formula & symmetry & theory & result \\
\hline
Ir$_{2}$La$_{2}$Br & P$\bar{6}$m2 & r²SCAN & plasma energy ħω_p (r2SCAN) 2.06 eV; electrical resistivity of a square nanowire 8 nm wide at 300 K (r2SCAN) 128.5 μΩ-cm; electrical resistivity due to phonon scattering at 77 K, calculated with Ziman's formula and the r2SCAN functional 28.78 μΩ-cm; phonon-limited (1/ρ)(dρ/dT) at T = 300 K from r2SCAN 0.35 % per K; τ$_{Drude}$ (300 K, r2SCAN) 8.3 fs; resistivity anisotropy ρ$_{max}$/ρ$_{min}$ 4.22 \\
Pt$_{7}$Mg & Fm$\bar{3}$m & r²SCAN & plasma energy ħω_p (r2SCAN) 7.02 eV; electrical resistivity of a square nanowire 8 nm wide at 300 K (r2SCAN) 20.3 μΩ-cm; electron-phonon resistivity at 77 K in the Ziman approximation 2.24 μΩ-cm; phonon-limited (1/ρ)(dρ/dT) at T = 300 K from r2SCAN 0.35 % per K; τ$_{Drude}$ (300 K, r2SCAN) 8.7 fs; maximum-to-minimum directional resistivity ratio from the r²SCAN functional 1 \\
BeScC & P$\bar{6}$m2 & r²SCAN & plasma energy ħω_p (r2SCAN) 4.94 eV; electrical resistivity of a square nanowire 8 nm wide at 300 K (r2SCAN) 21.1 μΩ-cm; electrical resistivity due to phonon scattering at 77 K, calculated with Ziman's formula and the r2SCAN functional 0.55 μΩ-cm; phonon-limited (1/ρ)(dρ/dT) at T = 300 K 0.51 % per K; τ$_{Drude}$ (300 K, r2SCAN) 13.9 fs; maximum-to-minimum directional resistivity ratio from the r²SCAN functional 1.14 \\
Hf$_{3}$Te$_{2}$ & I4/mmm & r²SCAN & plasma energy ħω_p (r2SCAN) 2.99 eV; electrical resistivity of a square nanowire 8 nm wide at 300 K (r2SCAN) 61.2 μΩ-cm; electrical resistivity due to phonon scattering at 77 K, calculated with Ziman's formula and the r2SCAN functional 13.21 μΩ-cm; phonon-limited (1/ρ)(dρ/dT) at T = 300 K from r2SCAN 0.34 % per K; τ$_{Drude}$ (300 K, r2SCAN) 8.9 fs; resistivity anisotropy ρ$_{max}$/ρ$_{min}$ 11.41 \\
KCu2Se2 & I4/mmm & r²SCAN & plasma energy ħω_p (r2SCAN) 2.65 eV; electrical resistivity of a square nanowire 8 nm wide at 300 K (r2SCAN) 49.7 μΩ-cm; electrical resistivity due to phonon scattering at 77 K, calculated with Ziman's formula and the r2SCAN functional 9.45 μΩ-cm; phonon-limited (1/ρ)(dρ/dT) at T = 300 K from r2SCAN 0.35 % per K; electron mean free time in the Drude model at 300 K 14.6 fs; maximum-to-minimum directional resistivity ratio from the r²SCAN functional 7.44 \\
InBi (indium bismuthide) & P4/nmm & r²SCAN & plasma energy ħω_p (r2SCAN) 3.28 eV; electrical resistivity of a square nanowire 8 nm wide at 300 K (r2SCAN) 65.8 μΩ-cm; electrical resistivity due to phonon scattering at 77 K, calculated with Ziman's formula and the r2SCAN functional 11.15 μΩ-cm; phonon-limited (1/ρ)(dρ/dT) at T = 300 K from r2SCAN 0.34 % per K; τ$_{Drude}$ (300 K, r2SCAN) 9.5 fs; resistivity anisotropy ρ$_{max}$/ρ$_{min}$ 1.85 \\
tetragonal Bi$_{2}$Pd & - & r²SCAN & plasma energy ħω_p (r2SCAN) 6.27 eV; electrical resistivity of a square nanowire 8 nm wide at 300 K (r2SCAN) 49.1 μΩ-cm; electrical resistivity due to phonon scattering at 77 K, calculated with Ziman's formula and the r2SCAN functional 9.73 μΩ-cm; phonon-limited (1/ρ)(dρ/dT) at T = 300 K from r2SCAN 0.34 % per K; τ$_{Drude}$ (300 K, r2SCAN) 3.1 fs; resistivity anisotropy ρ$_{max}$/ρ$_{min}$ 1.23 \\
IrCa$_{2}$H$_{6}$ & Fm$\bar{3}$m & r²SCAN & plasma energy ħω_p (r2SCAN) 2.96 eV; electrical resistivity of a square nanowire 8 nm wide at 300 K (r2SCAN) 50.4 μΩ-cm; electrical resistivity due to phonon scattering at 77 K, calculated with Ziman's formula and the r2SCAN functional 3.03 μΩ-cm; phonon-limited (1/ρ)(dρ/dT) at T = 300 K 0.46 % per K; τ$_{Drude}$ (300 K, r2SCAN) 23.6 fs; maximum-to-minimum directional resistivity ratio from the r²SCAN functional 1 \\
SnSrP & P4/nmm & r²SCAN & plasma energy ħω_p (r2SCAN) 4.12 eV; electrical resistivity of a square nanowire 8 nm wide at 300 K (r2SCAN) 59.2 μΩ-cm; electrical resistivity due to phonon scattering at 77 K, calculated with Ziman's formula and the r2SCAN functional 10.15 μΩ-cm; phonon-limited (1/ρ)(dρ/dT) at T = 300 K 0.34 % per K; τ$_{Drude}$ (300 K, r2SCAN) 6.2 fs; maximum-to-minimum directional resistivity ratio from the r²SCAN functional 5.72 \\
Rh$_{2}$MgGe & Fm$\bar{3}$m & r²SCAN & plasma energy ħω_p (r2SCAN) 4.40 eV; electrical resistivity of a square nanowire 8 nm wide at 300 K (r2SCAN) 45.0 μΩ-cm; electron-phonon resistivity at 77 K in the Ziman approximation 1.50 μΩ-cm; phonon-limited (1/ρ)(dρ/dT) at T = 300 K from r2SCAN 0.361 % per K; τ$_{Drude}$ (300 K, r2SCAN) 26.2 fs; maximum-to-minimum directional resistivity ratio from the r²SCAN functional 1 \\
KCu4Se3 & P4/mmm & r²SCAN & plasma energy ħω_p (r2SCAN) 2.26 eV; electrical resistivity of a square nanowire 8 nm wide at 300 K (r2SCAN) 89.1 μΩ-cm; electrical resistivity due to phonon scattering at 77 K, calculated with Ziman's formula and the r2SCAN functional 18.40 μΩ-cm; phonon-limited (1/ρ)(dρ/dT) at T = 300 K from r2SCAN 0.34 % per K; τ$_{Drude}$ (300 K, r2SCAN) 11.3 fs; resistivity anisotropy ρ$_{max}$/ρ$_{min}$ 4.56 \\
NbBeH & Cmcm & r²SCAN & plasma energy ħω_p (r2SCAN) 3.19 eV; electrical resistivity due to phonon scattering at 77 K, calculated with Ziman's formula and the r2SCAN functional 1.44 μΩ-cm; phonon-limited (1/ρ)(dρ/dT) at T = 300 K from r2SCAN 0.431 % per K; τ$_{Drude}$ (300 K, r2SCAN) 32.4 fs; maximum-to-minimum directional resistivity ratio from the r²SCAN functional 1.92; phonon-limited resistivity at 300 K along the most conductive direction (r2SCAN) 10.79 μΩ-cm \\
Ac2Ir2I & P63/mmc & r²SCAN & plasma energy ħω_p (r2SCAN) 2.20 eV; electrical resistivity of a square nanowire 8 nm wide at 300 K (r2SCAN) 147.2 μΩ-cm; electrical resistivity due to phonon scattering at 77 K, calculated with Ziman's formula and the r2SCAN functional 36.02 μΩ-cm; phonon-limited (1/ρ)(dρ/dT) at T = 300 K from r2SCAN 0.34 % per K; τ$_{Drude}$ (300 K, r2SCAN) 6.0 fs; resistivity anisotropy ρ$_{max}$/ρ$_{min}$ 4.12 \\
PbPd$_{4}$Li$_{3}$ & I4/mmm & r²SCAN & plasma energy ħω_p (r2SCAN) 4.72 eV; electrical resistivity of a square nanowire 8 nm wide at 300 K (r2SCAN) 28.6 μΩ-cm; electrical resistivity due to phonon scattering at 77 K, calculated with Ziman's formula and the r2SCAN functional 2.05 μΩ-cm; phonon-limited (1/ρ)(dρ/dT) at T = 300 K from r2SCAN 0.35 % per K; electron mean free time in the Drude model at 300 K 21.5 fs; maximum-to-minimum directional resistivity ratio from the r²SCAN functional 1.12 \\
InPdTh & P$\bar{6}$2m & r²SCAN & plasma energy ħω_p (r2SCAN) 2.85 eV; electrical resistivity of a square nanowire 8 nm wide at 300 K (r2SCAN) 44.6 μΩ-cm; electrical resistivity due to phonon scattering at 77 K, calculated with Ziman's formula and the r2SCAN functional 9.82 μΩ-cm; phonon-limited (1/ρ)(dρ/dT) at T = 300 K from r2SCAN 0.34 % per K; τ$_{Drude}$ (300 K, r2SCAN) 13.1 fs; maximum-to-minimum directional resistivity ratio from the r²SCAN functional 1.8 \\
Ga$_{3}$Pt$_{2}$ & P$\bar{3}$m1 & r²SCAN & plasma energy ħω_p (r2SCAN) 5.43 eV; electrical resistivity of a square nanowire 8 nm wide at 300 K (r2SCAN) 32.1 μΩ-cm; electrical resistivity due to phonon scattering at 77 K, calculated with Ziman's formula and the r2SCAN functional 4.72 μΩ-cm; phonon-limited (1/ρ)(dρ/dT) at T = 300 K from r2SCAN 0.344 % per K; τ$_{Drude}$ (300 K, r2SCAN) 7.4 fs; maximum-to-minimum directional resistivity ratio from the r²SCAN functional 2.24 \\
InCu$_{3}$Pd$_{4}$ & I4/mmm & r²SCAN & plasma energy ħω_p (r2SCAN) 5.58 eV; electrical resistivity of a square nanowire 8 nm wide at 300 K (r2SCAN) 20.1 μΩ-cm; electrical resistivity due to phonon scattering at 77 K, calculated with Ziman's formula and the r2SCAN functional 0.74 μΩ-cm; phonon-limited (1/ρ)(dρ/dT) at T = 300 K from r2SCAN 0.351 % per K; electron mean free time in the Drude model at 300 K 40.0 fs; maximum-to-minimum directional resistivity ratio from the r²SCAN functional 1.1 \\
PdLi$_{3}$ & Fm$\bar{3}$m & r²SCAN & plasma energy ħω_p (r2SCAN) 5.83 eV; electrical resistivity of a square nanowire 8 nm wide at 300 K (r2SCAN) 27.1 μΩ-cm; electrical resistivity due to phonon scattering at 77 K, calculated with Ziman's formula and the r2SCAN functional 1.69 μΩ-cm; phonon-limited (1/ρ)(dρ/dT) at T = 300 K from r2SCAN 0.38 % per K; electron mean free time in the Drude model at 300 K 13.4 fs; maximum-to-minimum directional resistivity ratio from the r²SCAN functional 1 \\
NiZr$_{3}$O & Cmcm & r²SCAN & plasma energy ħω_p (r2SCAN) 3.29 eV; electrical resistivity of a square nanowire 8 nm wide at 300 K (r2SCAN) 61.6 μΩ-cm; electrical resistivity due to phonon scattering at 77 K, calculated with Ziman's formula and the r2SCAN functional 11.19 μΩ-cm; phonon-limited (1/ρ)(dρ/dT) at T = 300 K from r2SCAN 0.364 % per K; electron mean free time in the Drude model at 300 K 6.6 fs; maximum-to-minimum directional resistivity ratio from the r²SCAN functional 1.75 \\
Sr4InGe3 & Pmm2 & r²SCAN & plasma energy ħω_p (r2SCAN) 2.26 eV; electrical resistivity of a square nanowire 8 nm wide at 300 K (r2SCAN) 42.9 μΩ-cm; electrical resistivity due to phonon scattering at 77 K, calculated with Ziman's formula and the r2SCAN functional 8.80 μΩ-cm; phonon-limited (1/ρ)(dρ/dT) at T = 300 K from r2SCAN 0.35 % per K; τ$_{Drude}$ (300 K, r2SCAN) 20.9 fs; resistivity anisotropy ρ$_{max}$/ρ$_{min}$ 20.21 \\
Re3H & P6322 & r²SCAN & plasma energy ħω_p (r2SCAN) 5.53 eV; electrical resistivity of a square nanowire 8 nm wide at 300 K (r2SCAN) 20.5 μΩ-cm; electrical resistivity due to phonon scattering at 77 K, calculated with Ziman's formula and the r2SCAN functional 2.96 μΩ-cm; phonon-limited (1/ρ)(dρ/dT) at T = 300 K from r2SCAN 0.37 % per K; τ$_{Drude}$ (300 K, r2SCAN) 7.9 fs; resistivity anisotropy ρ$_{max}$/ρ$_{min}$ 1.48 \\
InRh$_{3}$ & P6$_{3}$/mmc & r²SCAN & plasma energy ħω_p (r2SCAN) 4.16 eV; electrical resistivity of a square nanowire 8 nm wide at 300 K (r2SCAN) 24.3 μΩ-cm; electrical resistivity due to phonon scattering at 77 K, calculated with Ziman's formula and the r2SCAN functional 2.98 μΩ-cm; phonon-limited (1/ρ)(dρ/dT) at T = 300 K from r2SCAN 0.36 % per K; electron mean free time in the Drude model at 300 K 15.0 fs; maximum-to-minimum directional resistivity ratio from the r²SCAN functional 1.04 \\
IrLi$_{2}$Si$_{3}$ & P6$_{3}$/mmc & r²SCAN & plasma energy ħω_p (r2SCAN) 4.22 eV; electrical resistivity due to phonon scattering at 77 K, calculated with Ziman's formula and the r2SCAN functional 3.50 μΩ-cm; phonon-limited (1/ρ)(dρ/dT) at T = 300 K from r2SCAN 0.40 % per K; τ$_{Drude}$ (300 K, r2SCAN) 8.5 fs; resistivity anisotropy ρ$_{max}$/ρ$_{min}$ 1.92; ρ$_{ph}$(300 K) along the most conductive axis 22.03 μΩ-cm \\
LaCuSi & P63/mmc & r²SCAN & plasma energy ħω_p (r2SCAN) 2.37 eV; electrical resistivity of a square nanowire 8 nm wide at 300 K (r2SCAN) 67.4 μΩ-cm; electrical resistivity due to phonon scattering at 77 K, calculated with Ziman's formula and the r2SCAN functional 7.75 μΩ-cm; phonon-limited (1/ρ)(dρ/dT) at T = 300 K from r2SCAN 0.36 % per K; τ$_{Drude}$ (300 K, r2SCAN) 17.9 fs; maximum-to-minimum directional resistivity ratio from the r²SCAN functional 3.79 \\
TcMoTa$_{2}$ & Fm$\bar{3}$m & r²SCAN & plasma energy ħω_p (r2SCAN) 7.09 eV; electrical resistivity of a square nanowire 8 nm wide at 300 K (r2SCAN) 15.6 μΩ-cm; electrical resistivity due to phonon scattering at 77 K, calculated with Ziman's formula and the r2SCAN functional 0.65 μΩ-cm; phonon-limited (1/ρ)(dρ/dT) at T = 300 K from r2SCAN 0.38 % per K; electron mean free time in the Drude model at 300 K 18.0 fs; maximum-to-minimum directional resistivity ratio from the r²SCAN functional 1 \\
BaPd2As2 & P4/mmm & r²SCAN & plasma energy ħω_p (r2SCAN) 4.24 eV; electrical resistivity of a square nanowire 8 nm wide at 300 K (r2SCAN) 36.7 μΩ-cm; electron-phonon resistivity at 77 K in the Ziman approximation 5.58 μΩ-cm; phonon-limited (1/ρ)(dρ/dT) at T = 300 K from r2SCAN 0.35 % per K; τ$_{Drude}$ (300 K, r2SCAN) 9.9 fs; maximum-to-minimum directional resistivity ratio from the r²SCAN functional 2.18 \\
NiCaH$_{3}$ & Pm$\bar{3}$m & r²SCAN & plasma energy ħω_p (r2SCAN) 5.23 eV; electrical resistivity of a square nanowire 8 nm wide at 300 K (r2SCAN) 5.9 μΩ-cm; electron-phonon resistivity at 77 K in the Ziman approximation 0.13 μΩ-cm; phonon-limited (1/ρ)(dρ/dT) at T = 300 K from r2SCAN 0.80 % per K; τ$_{Drude}$ (300 K, r2SCAN) 67.9 fs; maximum-to-minimum directional resistivity ratio from the r²SCAN functional 1 \\
RhScH & Pmma & r²SCAN & plasma energy ħω_p (r2SCAN) 5.45 eV; electrical resistivity of a square nanowire 8 nm wide at 300 K (r2SCAN) 19.3 μΩ-cm; electrical resistivity due to phonon scattering at 77 K, calculated with Ziman's formula and the r2SCAN functional 1.65 μΩ-cm; phonon-limited (1/ρ)(dρ/dT) at T = 300 K from r2SCAN 0.415 % per K; τ$_{Drude}$ (300 K, r2SCAN) 15.0 fs; resistivity anisotropy ρ$_{max}$/ρ$_{min}$ 1.56 \\
ThB$_{6}$ (thorium hexaboride) & Pm$\bar{3}$m & r²SCAN & plasma energy ħω_p (r2SCAN) 6.59 eV; electrical resistivity of a square nanowire 8 nm wide at 300 K (r2SCAN) 20.4 μΩ-cm; electrical resistivity due to phonon scattering at 77 K, calculated with Ziman's formula and the r2SCAN functional 0.91 μΩ-cm; phonon-limited (1/ρ)(dρ/dT) at T = 300 K from r2SCAN 0.48 % per K; electron mean free time in the Drude model at 300 K 16.9 fs; maximum-to-minimum directional resistivity ratio from the r²SCAN functional 1 \\
PtLaGe$_{2}$ & Cmcm & r²SCAN & plasma energy ħω_p (r2SCAN) 4.38 eV; electrical resistivity of a square nanowire 8 nm wide at 300 K (r2SCAN) 36.6 μΩ-cm; electrical resistivity due to phonon scattering at 77 K, calculated with Ziman's formula and the r2SCAN functional 5.76 μΩ-cm; phonon-limited (1/ρ)(dρ/dT) at T = 300 K from r2SCAN 0.349 % per K; τ$_{Drude}$ (300 K, r2SCAN) 8.6 fs; maximum-to-minimum directional resistivity ratio from the r²SCAN functional 2.75 \\
YAgAl3 & I-4m2 & r²SCAN & plasma energy ħω_p (r2SCAN) 4.10 eV; electrical resistivity of a square nanowire 8 nm wide at 300 K (r2SCAN) 41.1 μΩ-cm; electrical resistivity due to phonon scattering at 77 K, calculated with Ziman's formula and the r2SCAN functional 2.14 μΩ-cm; phonon-limited (1/ρ)(dρ/dT) at T = 300 K 0.37 % per K; τ$_{Drude}$ (300 K, r2SCAN) 21.2 fs; maximum-to-minimum directional resistivity ratio from the r²SCAN functional 1.9 \\
RhNiLaAs$_{2}$ & P4/nmm & r²SCAN & plasma energy ħω_p (r2SCAN) 4.14 eV; electrical resistivity of a square nanowire 8 nm wide at 300 K (r2SCAN) 51.9 μΩ-cm; electrical resistivity due to phonon scattering at 77 K, calculated with Ziman's formula and the r2SCAN functional 10.21 μΩ-cm; phonon-limited (1/ρ)(dρ/dT) at T = 300 K from r2SCAN 0.346 % per K; τ$_{Drude}$ (300 K, r2SCAN) 5.8 fs; resistivity anisotropy ρ$_{max}$/ρ$_{min}$ 2.52 \\